Q: What does r2SCAN give for PbGaBO4 [Pnma]?
A: The E$_{form}$ is -2.12 eV per atom.

Q: What does r2SCAN+rVV10 give for TaSn$_2$PtTe$_8$ [P3m1, #156]?
A: The E$_{form}$ is -0.24 eV per atom.

Q: What does WC give for monoclinic Al8As4GaInP6 [Pm]?
A: The E$_{form}$ is -0.47 eV per atom.

Task: estimate the r2SCAN result for Zr2TiSe3Te3 [P3m1] (remark: doubtful: it includes the strain energy of another functional's geometry).
Answer: E$_{form}$ -1.24 eV per atom